We ran LAK on r2SCAN geometries on a Zn atom (bonded to 4 O; 3.08 Å from the defect) at an O vacancy holding one H (charge +1; as H on metal; the missing O was bonded to 1 In and 3 Zn; nearest metals Zn at 1.7 Å, In at 2.1 Å, Zn at 2.2 Å, Zn at 2.5 Å and Zn at 3.1 Å) in amorphous In-Zn-O with In:Zn = 1:3 (remark: such values missed their lab check; a learned potential made the glass) and found that its C_Q (e²qQ/h) of ⁶⁷Zn is 14.4 MHz.
We ran rev-vdW-DF2//r2SCAN+rVV10 on the etch step (*Ge)(*Si)(*SiCl)SiCl + HCl(g) → (*Ge)(*SiCl)SiCl2 + *SiH (HCl breaking the Si-Si back bond; Ge in place of one of the site's Si neighbours) on Si(100)-(2×1), with one Cl on each dimer atom (1.18 nm² cell) (remark: not checked against measurements) and found that its E_ads of the reactant (negative if bound) is -0.14 eV and its energy change on forming the product from the separated reactants is 0.08 eV.
We ran r2SCAN+rVV10//rev-vdW-DF2 on *Al(C₂H₅)Br → *AlBr + *C₂H₅ on the Al-terminated (110) facet of Al₃Ti (remark: this method puts whole depositions too far uphill) and found that its ΔEr (each adsorbed species calculated separately) is 0.51 eV.
We ran harmonic transition-state theory on r2SCAN+rVV10//rev-vdW-DF2 on the splitting of surface-bound SiBr₂ into adsorbed SiBr and one bromine adatom on the silicon-terminated (111) face of C54-structure TiSi₂ precovered with 17.6 extra silicon atoms per square nanometer (A = 1.36 nm²) (remark: the same calculation in rev-vdW-DF2 missed its lab check on clean surfaces' barriers; the layer has a lower arrangement that the search missed; the barrier may be far too high, as the path may not begin at the reactant's lowest pose; the surface itself rearranges; the layer rearranges into a lower form than its reference; the search may have missed a lower arrangement of the layer) and found that its common logarithm of the reaction probability per molecule striking the surface from the gas at 300 °C is 0.0.
When the ZrSi₂/F/ZrSi₂ stack ((001)-oriented C49 leads, 7.3 F atoms/nm²) (listed in order from bottom to top, close-packed rows aligned in plane) is calculated with GGA-PBEsol (remark: the same calculation in r2SCAN missed its lab check; an idealized interface; the parted faces rebuild; a lower structure may exist), the work of separation at the weakest cut is 1.10 J m-2.
We ran r2SCAN+rVV10 on rescaled rev-vdW-DF2 geometries on a substitutional Cu atom in the top layer of Ta(110) (remark: the same calculation in rev-vdW-DF2 missed its lab check on pure metals) and found that its E_f(Cu_Ta) with respect to solid Cu and Ta is 0.11 eV and its seg. energy (ref. like site at depth 4.6 Å, negative favors this site) is -0.60 eV.
We ran r2SCAN with HSE06 band edges on silicon in an interstitial position in monoclinic Ga₂O₃ (Δμi = 0 for all elements, relative to the elemental phases) (remark: a lower state may be missing; an unsure finite-size correction; not checked against measurements) and found that its defect formation energy at mid-gap is -2.26 eV and its thermodynamically stable charge state at EF = E_VBM + Eg/2 is 4 e.
We ran rev-vdW-DF2 on r2SCAN+rVV10 geometries on the reaction Si-O + H2S → Si-SH + H-O of one molecule with one Si-O bond in methylated silica glass (SiCOH) with three Si atoms for every two methyl groups (simulation cell Si₂₇C₁₈O₄₅H₅₄) (attack at the Si of one SiO3C1 unit, 1.63 Å bond picked for low saddle-point energy, leaving O shared by 2 Si with a bridging angle of 140°) (remark: barely checked against measurements; the glass is a bond-switching model; probably about 0.2 eV too low, to judge by coupled cluster on molecules) and found that its saddle-point energy (isolated molecule + pristine glass taken as zero) is 1.32 eV and its barrier height from the molecule's lowest-energy configuration adjacent to the bond is 1.66 eV.
We ran r2SCAN with semicore states on an O atom (bonded to 1 In, 1 Ga and 1 Zn at 1.83 to 2.18 Å) in non-crystalline In–Ga–Zn oxide with [In]:[Ga]:[Zn] = 2:2:1 (quenched sample no. 1, free of defects) (remark: such values missed their lab check; a learned potential made the glass) and found that its ¹⁷O NMR quadrupolar coupling parameter C_Q is -4.64 MHz.
We ran r2SCAN + Boltzmann transport with a constant mean free path on PdTiGe (Pnma, no. 62) (after r2SCAN structural relaxation, unit cell with b < a < c) (remark: this method missed its lab check; its Fermi surface is small, so slight doping could change this greatly; the bands' parts of the mean Hall coefficient nearly cancel, so unequal scattering could change even its sign) and found that its normal Hall coefficient at 295 K (low field along a, negative for n-type conduction) is -22.3 ×10⁻¹⁰ m³/C, its ordinary Hall coefficient for B ∥ b and ωcτ ≪ 1 at 295 K (RH < 0 for electrons) is 103 ×10⁻¹⁰ m³/C, its ordinary Hall coefficient R0 in the low-field limit (T = 295 K, H ∥ c, negative for electrons) is 51.6 ×10⁻¹⁰ m³/C and its directional mean of the ordinary Hall coefficient for ωcτ ≪ 1 at 295 K (RH < 0 for electrons) is 44.1 ×10⁻¹⁰ m³/C.
When an O atom (bonded to 1 In, 1 Ga and 1 Zn; 3.65 Å from the defect) at interstitial H (charge -1; as H on metal; nearest metals Zn at 1.8 Å, In at 1.9 Å, Ga at 2.6 Å, Zn at 2.7 Å and Ga at 3.4 Å) in low-density amorphous InGaZnO₄ (5.53 g/cm³) is calculated with r2SCAN meta-GGA (remark: not checked against measurements; a learned potential made the glass; usually not the lowest form at this charge; without the cell's charged background, about 0.2 eV higher per unit of positive charge; with the core hole its sign may differ), the O 1s binding energy shift in the initial-state approximation, relative to the O mean in the pristine film is -0.37 eV and the initial-state oxygen 1s core-electron binding energy minus that of the same atom without the defect is -0.04 eV.
When an O atom (of a hydroxyl; neighbours In at 2.08 Å (which has 5 O), In at 2.13 Å (6 O); H at 0.970 Å; 0.97 Å from the defect) at interstitial H (charge +1; as a hydroxyl; nearest metals In at 2.5 Å, In at 2.7 Å, Ga at 2.7 Å, In at 2.8 Å and In at 2.9 Å) in non-crystalline In–Ga–Zn oxide with [In]:[Ga]:[Zn] = 10:1:1 is calculated with r2SCAN with half a core hole (remark: such values missed their lab check; a learned potential made the glass; includes a lasting rearrangement of the glass), the defect-induced shift of the same atom's O K-edge onset is 2.21 eV and the O K-edge absorption centroid shift relative to the same atom without the defect is 1.51 eV.
We ran transition-state theory on r2SCAN+rVV10 on the reaction [C6H6N]* + HfCp(NMe2)3 → NMe2* + [C6H6N]Hf(C5H5)(NMe2)2 (HfCp(NMe2)3 = (cyclopentadienyl)tris(dimethylamido)hafnium) at a full inhibitor layer of aniline (bound by aniline + OH* → C6H6N* + H2O; 4.2 per nm²) on amorphous HfO₂ surface bearing 6.7 OH groups per nm² (in-plane cell area 1.19 nm², pressure of the gas 10 Pa) (remark: not checked against measurements; from a constrained structure, not a true saddle; one patch of a glass that a learned potential made; the final products' energy is unknown; with estimated vibrations) and found that its log10(r_net / s⁻¹) per site at 150 °C, competing reactions neglected is -40.6, its log10(r_net / s⁻¹) per site at 250 °C, competing reactions neglected is -34.2 and its log10(r_net / s⁻¹) per site at 350 °C, competing reactions neglected is -29.9.
When CH3OH adsorbed on Rh(111) precovered with 3.0 CH2CHCH2 per nm² (1.01 nm² cell) is calculated with RPBE//rev-vdW-DF2 (remark: the same calculation in rev-vdW-DF2 missed its lab check on clean surfaces; it binds differently on the clean surface), the change in adsorption energy relative to the clean surface (positive = weaker binding) is 0.25 eV.
We ran r2SCAN-D4//ωB97X-D3(BJ) on gaseous IrCp(py) (name: (cyclopentadienyl)(pyridine)iridium) (remark: not checked against measurements) and found that its vertical ionization energy is 7.23 eV and its adiabatic ionisation energy to the rearranged cation is 6.64 eV.
When an O atom (bonded to 2 In and 1 Ga; to 2 In, 1 Ga and 1 Zn without the defect; 2.71 Å from the defect) at an O vacancy holding one H (charge -1; as H on metal; the missing O was bonded to 3 In and 1 Ga; nearest metals Ga at 1.6 Å, In at 2.2 Å, In at 2.4 Å, In at 2.5 Å and Ga at 3.4 Å) in amorphous In-Ga-Zn oxide (In:Ga:Zn = 2:1:2) is calculated with r2SCAN meta-GGA (remark: such values missed their lab check; a learned potential made the glass; it may ionize in a larger cell; metals trap two of the electrons, and in HSE06 such forms are almost never as stable as charge +1; includes a lasting rearrangement of the glass), the ¹⁷O NMR quadrupolar coupling parameter C_Q is 3.77 MHz and the asymmetry parameter η of the electric field gradient tensor is 0.44.
We ran GGA-PBEsol on orthorhombic Pca2_1 Hf₀.₅Zr₀.₅O₂ with Gd and Ce on 6.25% and 3.12% of the cation sites and compensating V_O on 1.56% of the O sites (cell and ions relaxed to zero stress, single Zr₁₅Hf₁₄Gd₂CeO₆₃ SQS cell, single-domain state, 1 along the long axis, 3 along P measured from the fluorite phase) (remark: not checked against measurements) and found that its elastic stiffness constant C11 is 351 GPa, its elastic stiffness constant C22 is 367 GPa, its elastic stiffness constant C33 is 364 GPa, its elastic stiffness constant C23 is 126 GPa, its elastic stiffness constant C13 is 119 GPa and its elastic stiffness constant C12 is 144 GPa.
We ran harmonic transition-state theory on rev-vdW-DF2 on the reaction N2H4* → 2 NH2* on Ru(0001) precovered with 0.6 cymene per nm² (1.59 nm² cell, cymene: p-cymene) (remark: this method missed its lab check on clean surfaces' barriers; any barrier to entering the layer is left out) and found that its log10(reaction probability per collision from the gas) at 300 °C, site blocking by the layer ignored is 0.0.
When the ZnO (0001) facet (wurtzite, fluorinated, bridging F density 5.6 nm⁻²) after an areal HF uptake of 1.8 nm⁻² (cell area 1.08 nm²) is calculated with r2SCAN+rVV10 (remark: a rebuilt layer, which a real surface needn't reach; the polar slab has an unscreened field), the change in the vacuum level from the unmodified surface, with potentials aligned deep in the slab is -0.46 eV.
We ran PBE0-D3(BJ)//ωB97X-D3(BJ) on the gas-phase dissociative electron attachment e⁻ + TaCl4(acac) → TaCl4 + acac⁻ (acac: acetylacetonato) (remark: not checked against measurements) and found that its 0 K thermochemical limit for the reaction is 1.58 eV.
When a free-standing (110) slab, 0.84 nm thick, of AlRh (Pm-3m, no. 221) (4 atomic layers thick, [1-10] transport direction, T = 300 K) is calculated with PBEsol + non-self-consistent spin-orbit coupling on rescaled r2SCAN geometries (remark: not checked against measurements), the width-normalized ballistic conductance is 4.26 G₀/nm, the ballistic electrical conductance divided by cross-section area is 0.393 ×10¹⁵ S/m², the per-area ballistic conductance ratio (G/A)/(G/A)_bulk is 0.932 and the σ/σ_bulk (same constant τ) is 0.754.
We ran PBE0-D3(BJ) on gaseous ScCl2(NiPr2) and found that its molecular dipole is 4.59 D, its energy of the highest-lying occupied molecular orbital is -6.57 eV, its calculated ΔE_HOMO-LUMO is 4.94 eV, its ZPE is 514.4 kJ/mol, its entropy at 298 K and standard pressure is 507 J/(mol K) and its harmonic wavenumber of the most intense infrared absorption is 451 cm^-1.
We ran r2SCAN-D4//ωB97X-D3(BJ) on the gas-phase ion-pair formation e⁻ + Y(iPr-fmd)2 → Y(iPr-fmd)⁺ + iPr-fmd⁻ + e⁻ (iPr-fmd: N,N'-diisopropylformamidinato) (remark: not checked against measurements) and found that its 0 K thermochemical limit for the reaction is 7.54 eV.
When the gas-phase dissociation CrO2(NH2)2⁺ → CrO2(NH2)⁺ + NH2 is calculated with ωB97M-V//ωB97X-D3(BJ) (remark: not checked against measurements; the double hybrid and the other functionals disagree; spin-contaminated), the dissociation energy at 0 K is 3.04 eV.
When the gas-phase reaction SiCl(CH3)3 + Si(NH2)4 → Si(CH3)3(NH2) + SiCl(NH2)3 (second reactant: a molecular model of an amino group; surface modeled: silicon nitride) is calculated with PBE0-D3(BJ)//ωB97X-D3(BJ) (remark: not checked against measurements), the ΔHTS (298 K, singlet, step 2 of 2, vs. separated reactants) is 65.1 kJ/mol.
When an O atom (bonded to 3 In and 1 Zn; 2.78 Å from the defect) at interstitial H (charge -1; as a hydroxyl; nearest metals In at 2.5 Å, In at 2.6 Å, In at 2.6 Å, Ga at 2.9 Å and In at 3.0 Å) in amorphous In-Ga-Zn oxide (In:Ga:Zn = 1:2:1) is calculated with r2SCAN meta-GGA (remark: not checked against measurements; a learned potential made the glass; it may ionize in a larger cell; metals trap two of the electrons, and in HSE06 such forms are almost never as stable as charge +1; includes a lasting rearrangement of the glass; without the cell's charged background, about 0.2 eV higher per unit of positive charge; with the core hole its sign may differ), the O 1s binding energy shift in the initial-state approximation, relative to the O mean in the pristine film is -0.21 eV and the initial-state oxygen 1s core-electron binding energy minus that of the same atom without the defect is 0.13 eV.
When the reaction O-H* + MoCp2H2 → O-MoH2(C5H5)* + CpH (with that O pulled off the surface; MoCp2H2 = bis(cyclopentadienyl)dihydridomolybdenum) on OH-covered Cu₂O(100) (5.6 bridging OH per nm²), a model for native Cu oxide (supercell area of 1.43 nm²) is calculated with r2SCAN+rVV10 (remark: not checked against measurements; other bonds change too), the reaction energy before product desorption, relative to the separated reactants is -0.12 eV, the E(separated products) − E(separated reactants) is 0.08 eV and the ΔE_des (gaseous product) is 0.20 eV.
We ran r2SCAN+rVV10 on the band of the wag of NH2 bonded to Hf and Si (mixed with the twist of NH2 bonded to Hf and Si; the highest in wavenumber of 3 such; one mode per cell) at the reacting site before the step N-HfCl3* + NH3 → N-HfCl2(NH2)* + HCl (earlier: HfCl4 binds at N-H and loses Cl as HCl) on β-Si₃N₄(0001) functionalized with NH₂ at 6.0/nm² and NH at 6.0/nm² (simulation cell of 1.5 nm²) (remark: not checked against measurements) and found that its per-cell infrared absorption intensity for light polarized normal to the surface is 35 km/mol.
When the oxidation of GeH(SiH₃)F–SiH₃ (SiGe model cluster) at the Ge–Si bond by CH3COOOH(aq) (1 M etchant, +3 explicit H2O, multi-step oxidation) is calculated with r2SCAN-D4/SMD//B3LYP-D4 (remark: this method missed its lab check; the change with temperature is unreliable; ωB97M-V's barriers for Ge and SiGe are far above those from measured etch rates), the log10 of the pseudo-first-order Eyring rate constant per bond in s⁻¹ at 80 °C and 1 mol/L etchant is 2.5.
When the reaction Al(hfac)(CH3)* → Al(CH3)* + hfac* on Cu(111) (hfac: hexafluoroacetylacetonate) is calculated with RPBE//rev-vdW-DF2 (remark: the top lies below the separated reactants or products), the intrinsic activation energy of the surface step, from the adsorbed reactant is 1.60 eV.
We ran LAK on r2SCAN geometries on an In atom (neighbours O at 2.08, 2.10, 2.11, 2.16, 2.29 and 2.58 Å; nearest metal Zn at 2.92 Å; 4.84 Å from the defect) at an O vacancy (charge +1; the missing O was bonded to 3 In; nearest metals In at 1.9 Å, In at 2.1 Å, In at 2.7 Å, Zn at 3.2 Å and In at 3.6 Å) in non-crystalline In–Ga–Zn oxide with [In]:[Ga]:[Zn] = 3:1:1 (remark: not checked against measurements; a learned potential made the glass; the isotropic part lacks core polarization; this form is never the stable one in HSE06) and found that its isotropic hyperfine parameter a for In-115 is 31.0 MHz, its ¹¹⁵In A-tensor principal value (smallest by absolute value) is 28.9 MHz, its principal ¹¹⁵In hyperfine coupling constant of intermediate magnitude is 29.1 MHz and its principal ¹¹⁵In hyperfine coupling constant of greatest magnitude is 35.1 MHz.
When the vapor-phase conversion of Ni(CO)₃ into NiH₂(CO)₃ via H₂ oxidative addition is calculated with r2SCAN-D4//ωB97X-D3(BJ) (remark: the same calculation in ωB97M-V missed its lab check on transition metals' reaction enthalpies; a species has a lower, rearranged form; the path may end in a higher isomer of the product), the heat of reaction ΔH at 298 K is 45.4 kJ/mol.